DFT results

crystal & symmetry & case & method & volume [Å³ per atom] \\
\hline
orthorhombic Co3 Ru1 Si8 & Cmmm & - & DFT (PBEsol) & 13 \\
triclinic Ag1 In1 S1 Te1 & P1 & ordered, space group P1, 58% unlike pairs & MACE-MPA-0+D3(BJ) (machine-learned potential) & 29 \\